Calculated properties

W-Ta compound W3Ta4 in R3m, no. 160; GGA-PBEsol; ΔEf 0.33 eV/atom
ordered In0.25Al0.75P in P3m1, no. 156, +3% biaxial strain in the (11-20) plane; CHGNet 0.3.0 (machine-learned potential); energy relative to the unstrained structure 6.268 meV/atom; mean in-plane stress σ∥ (positive = tensile) 1.674 GPa